First-principles data

RbCd(SCN)₃ [P2₁/c]
functional: DFT (r2SCAN)
CBM effective mass: 2.60 m0

Hg2SiTe4 [I-42m]
functional: r2SCAN shifted to the HSE06 gap+SOC
ordinary refractive index at 589 nm: 3.79
real part of the refractive index for E ∥ c at 589 nm: 3.83